{"formula": "GaZn3Au", "sg": "P21", "xc": "r²SCAN", "resistivity × MFP, worst axis [×10⁻¹⁶ Ω m²]": 15.5}
{"formula": "GaFe14Ge", "sg": "Cmmm", "xc": "r²SCAN", "resistivity × MFP, worst axis [×10⁻¹⁶ Ω m²]": 13.6, "spin polarization P of the electric current [%]": 59}